r2SCAN+rVV10 run on 2H-MoTe2, +1% uniaxial strain along [11-20] finished: lattice constant c = 14.18 Å, density = 7.497 g/cm³, mean distance to the nearest neighbour = 2.721 Å, shortest distance from Mo to its first shell of neighbours = 2.721 Å, longest distance from Mo to its first shell of neighbours = 2.729 Å, mean transverse strain = -0.228 %; vs lab value: unstrained MoTe2 (P63/mmc): density 7.7 g/cm³; unstrained MoTe2 (hexagonal, P63/mmc): a = 3.52, c = 13.97 Å